crystal & space group & system & lab value & theory & remark & result \\
\hline
Na$_2$CoSi$_2$O$_6$ & Fdd2 & - & - & PBE+U & - & maximum spin magnetic moment on a single atom 2.690 μ_B \\
VMoSeTe$_3$ & P3m1 & in the WMoSeTe$_3$ lattice & - & rev-vdW-DF2 & - & maximum spin magnetic moment on a single atom 0.823 μ_B \\
EuBi$_2$Al$_2$O$_7$ & R32 & - & - & PBE+U & - & maximum spin magnetic moment on a single atom 6.720 μ_B \\
Sc$_2$Mn$_3$Si & P6$_3$/mmc & - & - & PBE & - & maximum spin magnetic moment on a single atom 0.000 μ_B \\
Ag$_2$Cr$_9$O$_{19}$ & C2/m & - & - & r2SCAN & - & maximum spin magnetic moment on a single atom 2.550 μ_B \\
CoPtF$_4$ & Cmmm & - & - & PBE & doubtful: the run may have ended in a false, metastable or unconverged electronic or spin state & maximum spin magnetic moment on a single atom 2.499 μ_B \\
CuCoCrO$_4$ & Cmcm & - & - & r2SCAN & - & maximum spin magnetic moment on a single atom 2.600 μ_B \\
Fe$_5$B$_2$Si & I4/mcm & - & - & PBE & - & maximum spin magnetic moment on a single atom 2.110 μ_B \\
CdMnSeTe & Cm & +1.5% uniaxial strain along [100] & - & PBEsol & - & maximum spin magnetic moment on a single atom 3.954 μ_B; strain energy E$_s$ 0.696 meV per atom; longitudinal stress in uniaxial tension (+) or compression (−) 0.525 GPa \\
fluorite-type chromium dihydride & - & - & - & r2SCAN & not the ground state; doubtful & maximum spin magnetic moment on a single atom 3.018 μ_B \\
CsV$_3$F$_{10}$ & Pmma & - & - & PBE+U & - & maximum spin magnetic moment on a single atom 1.900 μ_B \\
Ca$_2$Co$_7$P$_4$ & Pmn2$_1$ & - & - & PBE & - & maximum spin magnetic moment on a single atom 0.380 μ_B \\
GdPtGe$_2$ & Immm & - & - & PBE+U & - & maximum spin magnetic moment on a single atom 6.920 μ_B \\
silver chromium diselenide & R3m & +3% equibiaxial strain in (11$\bar{2}$0), other strain components zero & unstrained AgCrSe2 (R3m): ordered moment 2.55 μB (for Cr, powder neutron diffraction) & PBE & - & maximum spin magnetic moment on a single atom 2.841 μ_B; strain energy E$_s$ 17.09 meV per atom; average in-plane stress (σ$_{xx}$ + σ$_{yy}$)/2 (tensile > 0) 4.125 GPa \\
Sr$_5$MgV$_3$O$_{12}$ & P31m & - & - & r2SCAN & - & maximum spin magnetic moment on a single atom 0.990 μ_B \\
manganese chromite & F$\bar{4}$3m & biaxially strained by -2% in the (001) plane & - & PBEsol & - & maximum spin magnetic moment on a single atom 3.776 μ_B; strain energy E$_s$ 5.873 meV per atom; average in-plane stress (σ$_{xx}$ + σ$_{yy}$)/2 (tensile > 0) -4.545 GPa \\
MnSnO3 & R3c & at 2.5 GPa & - & RPBE & - & maximum spin magnetic moment on a single atom 3.997 μ_B \\
Eu$_4$OBr$_6$ & P6$_3$mc & - & - & PBE+U & - & maximum spin magnetic moment on a single atom 6.740 μ_B \\
Ru$_7$Fe$_5$B$_3$ & P2/m & - & - & PBE & - & maximum spin magnetic moment on a single atom 2.680 μ_B \\
SmSbTe & P4/nmm & [110], [001] shear strain component = +1.5% & - & HSE06 & doubtful: the run may have ended in a false, metastable or unconverged electronic or spin state & maximum spin magnetic moment on a single atom 5.035 μ_B \\
GdInN2 & R-3m & +1% biaxial strain in the (0001) plane & - & r2SCAN & - & maximum spin magnetic moment on a single atom 6.752 μ_B \\
MnTl$_3$Al$_2$ & P321 & - & - & PBE & - & maximum spin magnetic moment on a single atom 3.940 μ_B \\
Li$_4$Mn$_3$O$_6$ & P1 & - & - & PBE+U & - & maximum spin magnetic moment on a single atom 4.540 μ_B \\
MgNiO$_2$ & R$\bar{3}$m & - & - & PBEsol & - & maximum spin magnetic moment on a single atom 1.542 μ_B \\